DFT results

When CaInGa4 [No. 191] is calculated with r²SCAN, the electronic density of states at the Fermi level N(EF) is 0.33 per eV per atom. When C12H12AgCuN3O7 [P-1] is calculated with r2SCAN+rVV10, the volume is 10.2 Å³/atom.